We ran r2SCAN meta-GGA on a (001)-oriented surface of CsO<sub>3</sub> in P2<sub>1</sub>/c (7.7 Å film) and found that its ionization potential is 4.12 eV.
We ran DFT (PBEsol) on a (110)-oriented surface of V<sub>2</sub>Cr<sub>2</sub>GaSe<sub>8</sub> in Imm2 (5.0 Å film) and found that its ionization potential is 5.15 eV.